Computed values

| Compound | Case | Functional | Remark | tr(ε$_∞$)/3 |
|---|---|---|---|---|
| tetragonal (P42/nmc) ZrO2 with Sr on 3.12% of the cation sites and compensating vacancies on 1.56% of the O sites | clamped to the polar phase's (111) plane at -3% biaxial strain, in its own lowest orientation, one quasi-random Zr31SrO63 cell | PBEsol | not checked against measurements; the tetragonal cell is distorted, and is tetragonal only on average | 5.30 |
| monoclinic ZrO$_2$, space group P21/c, doped with barium (6.25% of cation sites) and containing 3.12% compensating oxygen vacancies | stress-free, one quasi-random Zr30Ba2O62 cell | HSE06 | not checked against measurements | 4.47 |
| Pca21-phase HfO$_2$ in which Ce fills adjacent cation planes normal to b in turn, on 6.25% of the cation sites | stress-free, Hf30Ce2O64 cell | HSE06 | not checked against measurements | 4.50 |
| P42/nmc ZrO$_2$ containing 3.12 cation% Al, 3.12 cation% Gd and compensating vacancies on 1.56% of O sites | stress-free, one quasi-random Zr30AlGdO63 cell | r2SCAN+rVV10 | not checked against measurements | 5.00 |
| polar orthorhombic (Pca21) ZrO$_2$ with Sc on 18.8% of the cation sites and compensating vacancies on 4.69% of the O sites | stress-free, one quasi-random Zr26Sc6O61 cell | r2SCAN+rVV10 | not checked against measurements; a more distorted form of the stress-free polar phase is lower | 4.90 |
| In/Nb co-substituted Pca2₁ HfO$_2$ (In on 3.12% of cation sites, Nb on 3.12% of cation sites) | stress-free, one quasi-random Hf30InNbO64 cell | LDA | not checked against measurements | 5.22 |
| tetragonal (P42/nmc) ZrO$_2$ doped with 9.38 at.% Ge (cation basis) | stress-free, one quasi-random Zr29Ge3O64 cell | HSE06 | not checked against measurements; the cell is held, and may deform if free | 4.63 |
| La,Ce-codoped m-ZrO$_2$ (P21/c), 12.5% La and 6.25% Ce per cation site, compensating V_O on 3.12% of O sites | stress-free, one quasi-random Zr26La4Ce2O62 cell | HSE06 | not checked against measurements | 4.47 |
| tetragonal (P42/nmc) ZrO$_2$ doped with 6.25 at.% Ge (cation basis) | clamped to the polar phase's (111) plane at 0% biaxial strain, in its own lowest orientation, one quasi-random Zr30Ge2O64 cell | r2SCAN+rVV10 | not checked against measurements | 5.03 |
| Al-doped ferroelectric HfO$_2$ (Pca21, 6.25% cation substitution, 1.56% of O sites vacant for charge compensation) with dopants filling adjacent (001) cation planes one after another | stress-free, Hf30Al2O63 cell | r2SCAN+rVV10 | not checked against measurements | 4.62 |
| cation–anion codoped Pca2₁ ZrO$_2$ (La on 6.25% of cation sites, H on 3.12% of anion sites) | stress-free, one quasi-random Zr30La2O62H2 cell | LDA | not checked against measurements | 5.49 |
| layer-ordered Ge-doped m-ZrO$_2$ (P21/c, 12.5% of cations, consecutive cation planes filled in turn normal to the polar phase's a direction) | stress-free, Zr28Ge4O64 cell | r2SCAN+rVV10 | not checked against measurements | 4.83 |
| P42/nmc-phase ZrO$_2$ (tetragonal) | clamped to the polar phase's (101) plane at -1% biaxial strain, in its own lowest orientation | PBEsol | not checked against measurements | 5.58 |
| tetragonal (P42/nmc) Hf$_{0.5}$Zr$_{0.5}$O$_2$ doped with 12.5 at.% Si (cation basis) | stress-free, one quasi-random Hf14Zr14Si4O64 cell | r2SCAN+rVV10 | not checked against measurements; the tetragonal cell is distorted, and is tetragonal only on average; the cell is held, and may deform if free | 4.68 |
| tetragonal (P42/nmc) ZrO2 with In on 12.5% of the cation sites and compensating vacancies on 3.12% of the O sites | stress-free, one quasi-random Zr28In4O62 cell | PBEsol | not checked against measurements | 5.50 |
| Ti-doped polar orthorhombic HfO$_2$ (Pca2₁) with Ti on 18.8% of cation sites | stress-free, one quasi-random Hf26Ti6O64 cell | LDA | not checked against measurements | 5.64 |